DFT results

1. SiH3Cl adsorbed on the clean Ir(111) surface, coverage 0.98 per nm², reacted: split into SiCl (on Ir) and 3 × H (on Ir), 3 Si-H bonds opened: r2SCAN+rVV10 shortest bond from adsorbate Si to surface Ir 2.27 Å, shortest bond from adsorbate H to surface Ir 1.59 Å